First-principles data

γ-brass Au5Cd8, neutral Cd-site vacancy (11-fold site), Au-rich limit, 26-atom supercell by DFT-PBE (remark: doubtful) -> defect formation energy 0.04 eV
ordered Hf0.5Ti0.5O2 (P21, monoclinic), neutral Ti-site vacancy, 24-atom supercell, referenced to the pure elements by DFT-PBEsol -> defect formation energy 14.75 eV
ThAl3 (P63/mmc, hexagonal), neutral Al-site vacancy, Th-rich limit, 24-atom supercell by r2SCAN+SOC (remark: doubtful: it includes the strain energy of another functional's geometry) -> defect formation energy 0.83 eV
ordered Sc0.25In0.25Al0.5N (P2/m, monoclinic), neutral In antisite on the Al site (site 1 of 2), 32-atom supercell, referenced to the pure elements by DFT-PBE -> defect formation energy 3.96 eV
Rh3Al (P63/mmc, hexagonal), neutral Rh-site vacancy, Rh-rich limit, 24-atom supercell by WC (remark: doubtful: it includes the strain energy of another functional's geometry) -> defect formation energy 1.86 eV
ordered In0.5Al0.5P0.5Sb0.5 (P3m1, trigonal), neutral Al antisite on the P site, 36-atom supercell, referenced to the pure elements by PET-OMat-S (machine-learned potential) -> defect formation energy 2.40 eV
HfSiSe (Pmmn, orthorhombic), neutral Se-site vacancy, (100) biaxial strain ε = -1%, 24-atom cell, relative to the pure elements by DFT-PBEsol -> defect formation energy 3.29 eV
Ga4AlSb5 (Cm), neutral Sb vacancy (site 3 of 5), 30-atom cell, from the pure elements by DFT-PBE (remark: doubtful) -> defect formation energy 2.55 eV
InGaAs2 (P3m1), neutral In vacancy (site 1 of 3), 48-atom cell, from the pure elements by DFT-PBEsol (remark: doubtful) -> defect formation energy 2.62 eV
ordered Hf0.5Zr0.5O2 (P21/m, monoclinic), neutral Hf-site vacancy, 24-atom supercell, referenced to the pure elements by DFT-PBEsol (remark: doubtful) -> defect formation energy 17.18 eV
A15 Ti3Au, neutral Au-site vacancy, Au-rich limit, 32-atom supercell by PET-OMAD-S (machine-learned potential) -> defect formation energy 4.14 eV
BeCo2Si (Fm-3m, cubic), neutral Co antisite on the Be site, 32-atom supercell, referenced to the pure elements by PET-OMat-S (machine-learned potential) -> defect formation energy 1.79 eV